Calculated properties

| Formula | Symmetry | System | Functional | Result |
|---|---|---|---|---|
| cubic Al1 C1 Mn3 | Pm-3m, #221 | 5 GPa | DFT-r2SCAN | calculated band-gap energy 0.00 eV |
| Mn3FeF8 | P2/m | - | PBE+U | total magnetic moment per atom 0.08 Bohr magnetons per atom |
| hexagonal In2 S1 Se1 | P-6m2, #187 | - | PBE+D3(BJ) | electron effective mass m* 0.10 m_0 |
| orthorhombic Ba2 Ca1 O9 Sn3 | Cmmm, #65 | - | rigid-ion Morse (force field) | lowest zone-center optical phonon frequency (negative if imaginary) -45.61 cm-1 |